Simulation summary

Q: What does PET-MAD-S 1.6 (machine-learned potential) give for CdZnSSe [R3m] (+1.12% [1$\bar{1}$00]/[0001] shear strain)?
A: The strain-induced change in total energy is 0.168 meV atom⁻¹ and the shearing stress is 0.199 GPa.

Task: estimate the MACE-MPA-0 (machine-learned potential) result for L12 Fe$_{3}$Ge (+3% (001) biaxial strain, out-of-plane dimension fixed).
Answer: strain-induced change in total energy 22.17 meV atom⁻¹ and ⟨σ$_{∥}$⟩ (tension positive) 8.940 GPa

Task: estimate the PET-OMat-S (machine-learned potential) result for FeRh$_{2}$Al$_{3}$ [P4/mmm] (+3.6% [100]/[001] shear strain).
Answer: strain-induced change in total energy 6.030 meV atom⁻¹ and shearing stress 4.153 GPa

Task: estimate the PET-OMat-S (machine-learned potential) result for FeCo5Pd [R3m] (-2.4% uniaxial strain along [11-20], other dimensions held).
Answer: strain-induced change in total energy 6.673 meV atom⁻¹ and σ$_{uniaxial}$ (tensile > 0) -7.749 GPa

Q: What does PET-MAD-S 1.6 (machine-learned potential) give for CaYAg$_{2}$Ga$_{4}$ [Amm2] (-1.5% axial strain in the [100] direction)?
A: The strain-induced change in total energy is 1.540 meV atom⁻¹ and the σ$_{uniaxial}$ (tensile > 0) is -1.629 GPa.

Q: What does PET-MAD-S 1.6 (machine-learned potential) give for LaZnHfAs$_{3}$ [P2$_{1}$/m] (-1.2% axial strain in the [001] direction)?
A: The strain-induced change in total energy is 1.087 meV atom⁻¹ and the σ$_{uniaxial}$ (tensile > 0) is -1.254 GPa.

Task: estimate the CHGNet 0.3.0 (machine-learned potential) result for Pb4SnSe2Te3 [R-3m] (+2.25% biaxial strain in the (0001) plane).
Answer: strain-induced change in total energy 1.902 meV atom⁻¹ and ⟨σ$_{∥}$⟩ (tension positive) 0.438 GPa

Q: What does DFT (r2SCAN) give for HfSiO$_{4}$ [F$\bar{4}$3m] (-1.2% axial strain in the [110] direction)?
A: The strain-induced change in total energy is 0.710 meV atom⁻¹ and the σ$_{uniaxial}$ (tensile > 0) is -0.818 GPa.

Task: estimate the DFT (PBEsol) result for Mg7Zn [P-6m2] (+0.5% uniaxial strain along [1-100]).
Answer: strain-induced change in total energy 0.084 meV atom⁻¹ and σ$_{uniaxial}$ (tensile > 0) 0.344 GPa

Task: estimate the PET-OMat-S (machine-learned potential) result for Al$_{2}$Ga$_{2}$N$_{3}$As [P3m1] (-3.6% axial strain in the [0001] direction).
Answer: strain-induced change in total energy 12.49 meV atom⁻¹ and σ$_{uniaxial}$ (tensile > 0) -8.184 GPa

Task: estimate the MACE-MPA-0 (machine-learned potential) result for TiCo2Sn [P4/mmm] (-1% biaxial strain in the (001) plane).
Answer: strain-induced change in total energy 2.249 meV atom⁻¹ and ⟨σ$_{∥}$⟩ (tension positive) -2.518 GPa

Q: What does rSCAN give for ScTaO$_{4}$ [Cmmm] (-2% axial strain in the [010] direction)?
A: The strain-induced change in total energy is 5.186 meV atom⁻¹ and the σ$_{uniaxial}$ (tensile > 0) is -6.689 GPa.

Q: What does PET-OMat-S (machine-learned potential) give for Cs$_{2}$Lu$_{2}$Bi$_{2}$S [I4/mmm] (uniaxial [100] strain of +2.4%, laterally clamped)?
A: The strain-induced change in total energy is 5.169 meV atom⁻¹ and the σ$_{uniaxial}$ (tensile > 0) is 1.724 GPa.

Task: estimate the DFT (PBEsol) result for GaVO$_{4}$ [Cmcm] (-1.5% axial strain in the [100] direction).
Answer: strain-induced change in total energy 1.664 meV atom⁻¹ and σ$_{uniaxial}$ (tensile > 0) -2.971 GPa

Task: estimate the PET-MAD-S 1.6 (machine-learned potential) result for GeSi$_{5}$ [P3m1] (uniaxial [11$\bar{2}$0] strain of +2.4%, laterally clamped).
Answer: strain-induced change in total energy 5.800 meV atom⁻¹ and σ$_{uniaxial}$ (tensile > 0) 3.681 GPa

Task: estimate the MACE-MPA-0 (machine-learned potential) result for BaYAgSe$_{3}$ [Cmcm] (+2% (001) biaxial strain).
Answer: strain-induced change in total energy 6.157 meV atom⁻¹ and ⟨σ$_{∥}$⟩ (tension positive) 1.727 GPa

Task: estimate the PET-OMat-S (machine-learned potential) result for La$_{2}$BiTe [Cmme] (+1.5% (001) biaxial strain).
Answer: strain-induced change in total energy 4.025 meV atom⁻¹ and ⟨σ$_{∥}$⟩ (tension positive) 1.190 GPa

Task: estimate the DFT (r2SCAN) result for CsCuAs [C2/m] (-1.5% (100) biaxial strain, out-of-plane dimension fixed) (remark: doubtful: the k-mesh, or the interpolation on it, may be too coarse).
Answer: strain-induced change in total energy 3.355 meV atom⁻¹ and ⟨σ$_{∥}$⟩ (tension positive) -1.071 GPa

Q: What does PET-OMat-S (machine-learned potential) give for an ultrathin sheet of SnGeS$_{3}$ (biaxial in-plane strain ε = +1%)?
A: The strain-induced change in total energy is 0.678 meV atom⁻¹ and the mean in-plane 2D stress (positive = tensile) is 0.290 N/m.

Q: What does DFT (PBEsol) give for In$_{2}$Al$_{5}$As$_{6}$Sb [R3m] (+0.75% axial strain in the [1$\bar{1}$00] direction)?
A: The strain-induced change in total energy is 0.234 meV atom⁻¹ and the σ$_{uniaxial}$ (tensile > 0) is 0.524 GPa.

Task: estimate the CAM-B3LYP result for Mo$_{15}$Sn$_{2}$Se$_{19}$ [R$\bar{3}$c] (-1% (0001) biaxial strain).
Answer: strain-induced change in total energy 0.930 meV atom⁻¹ and ⟨σ$_{∥}$⟩ (tension positive) -0.650 GPa

Task: estimate the MACE-MPA-0 (machine-learned potential) result for Ga4Al3SbAs6 [R3m] (+1.5% shear strain between [11-20] and [0001]).
Answer: strain-induced change in total energy 0.456 meV atom⁻¹ and shearing stress 0.400 GPa

Q: What does SCAN give for WRh$_{2}$Al [P4/mmm] (+1% (100) biaxial strain) (remark: doubtful: the differences between the cells may be largely numerical noise or rounding)?
A: The strain-induced change in total energy is 5.871 meV atom⁻¹.

Task: estimate the DFT (PBEsol) result for Ba2HgSbBi [Cmc21] (-1.5% biaxial strain in the (001) plane).
Answer: strain-induced change in total energy 2.967 meV atom⁻¹ and ⟨σ$_{∥}$⟩ (tension positive) -0.834 GPa